Compound	Case	Functional	Remark	Q_Bader of Hf (ground state) [e]	Final-state Bader charge of Hf, including the core-hole charge [e]
hydroxylated m-HfO2(-111) slab with 2.3 singly coordinated and 2.3 bridge-bonded OH groups per nm² of surface	surface Hf atom (bonded to 6 O, and to Se of the adsorbate; 1.8 Å below the adsorbate-free surface's top heavy atom) beside intact adsorbed H2Se, adsorbed at an areal density of 0.76/nm²	r2SCAN on r2SCAN+rVV10 geometries	at best metastable, as a reacted form is lower	2.61	2.72